Calculated properties

- Mg3ZnSeS2Te (Pmm2): PBEsol+D3(BJ) (remark: doubtful: it includes the strain energy of another functional's geometry) alloy formation enthalpy from the Pmm2 parent compounds Mg3ZnSe3Te and Mg3ZnS3Te 7.371 meV/atom
- Mg6Zn2Se5STe2 (Fmm2): HSE alloy formation enthalpy from the Pmm2 parent compounds Mg3ZnSe3Te and Mg3ZnS3Te -0.430 meV/atom